First-principles data

CsTe (Pbam, orthorhombic) by r²SCAN -> shear modulus (Hill average) 8.10 GPa, Young's modulus (Hill average) 20.05 GPa, Poisson's ratio (Hill average) 0.238, longitudinal speed of sound in a polycrystal 2.240 km/s, transverse speed of sound in a polycrystal 1.313 km/s
Rh2ZnAl (P4/mmm, tetragonal) by MACE-MPA-0 (machine-learned potential) -> shear modulus (Hill average) 92.80 GPa, Young's modulus (Hill average) 236.1 GPa, elastic constant C11 286.0 GPa, elastic constant C12 120.3 GPa, elastic constant C13 122.7 GPa, elastic constant C33 253.1 GPa